Hf3ZrN4 (Pm-3m) by r2SCAN → density of states within about 0.4 eV of the Fermi level 0.297 states/eV per atom, shear modulus (Hill average) 168.5 GPa, Young's modulus (Hill average) 422.3 GPa, energy of mixing from ZrN and HfN in the Fm-3m structure 3.368 meV/atom, Poisson's ratio (Hill average) 0.253, longitudinal speed of sound in a polycrystal 6.464 km/s
NbMo₂ (P3̄m1), neutral V_Mo defect, periodic cell with 27 atoms by PBEsol → density of states within about 0.4 eV of the Fermi level 0.714 states/eV per atom
Ba₂TiNbO₆ (P4/mmm), neutral Tiᵢ defect, periodic cell with 30 atoms by PBE → density of states within about 0.4 eV of the Fermi level 0.322 states/eV per atom
Ir₄Ni₃PdGe₃Si₅ (Pm) by PBEsol → density of states within about 0.4 eV of the Fermi level 0.315 states/eV per atom, energy of mixing from Ir4Ni4Ge3Si5 and Ir4Pd4Ge3Si5 in the Pm structure 5.356 meV/atom